Computed values

| Formula | Symmetry | Functional | Remark | Computed smallest valence-to-conduction band gap at the same k-point [eV] | mh* (harmonic average over directions) [m_0] |
|---|---|---|---|---|---|
| Ge2 S3 Se1 Sn2 | Cm | HSE | doubtful: it relaxed to a cell whose proportions differ from the given one's by over 8% | 0.511 | 0.164 |